Computed values

At the r2SCAN+rVV10 level, the reaction SiH2* → SiH* + H* (decomposition of an adsorbed fragment; the group's H moves to a surface Ge atom that is bonded to its site) bridging neighbouring atoms of two dimers in one row (Si and Si) on otherwise clean 2×1 surface of fully strained Si$_{0.5}$Ge$_{0.5}$(001) on Si, in-plane strain −2.0% (2.36 nm² surface cell) (remark: one random arrangement of the alloy; the reference surface relaxed to a lower form) shows a product-state bond length of the newly formed H–Ge bond of 1.54 Å.